Simulation summary

Q: What does r2SCAN+rVV10 give for GaAs(100) with a TbN(100) overlayer?
A: The work of separation (WoS) is 1.21 J/m², the smallest cross-interface atomic separation is 1.95 angstrom and the dipole-induced potential shift at the interface is -1.68 eV.